Calculated properties

| Formula | Space group | Method | Mean Bader basin volume (Am) [Å³] | Mean Bader basin volume (Ta) [Å³] | Mean Bader basin volume (V) [Å³] | Mean Bader basin volume (O) [Å³] |
|---|---|---|---|---|---|---|
| Am2O6TaV | P21/c | r²SCAN+U | 18.0 | 8.9 | 9.3 | 12.1 |